Calculated properties

Task: estimate the r2SCAN result for the N_O-Ta_Hf complex in ordered Hf0.5Zr0.5O2 (No. 7) (polar o-phase, (001) planes stacked Hf/Zr/Hf/Zr, q = 0, O site with 2 × d(Hf–O) of 2.13–2.25 Å and 2 × d(Zr–O) of 2.13–2.26 Å).
Answer: Bader charge of O (one atom 3.1 Å from the defect's centre) -1.32 e, Bader charge of O (one atom 3.2 Å from the defect's centre) -1.32 e, Bader charge of O (one atom 3.3 Å from the defect's centre) -1.34 e, Bader charge of O (one atom 3.4 Å from the defect's centre) -1.34 e and Bader charge of O (one atom 3.6 Å from the defect's centre) -1.32 e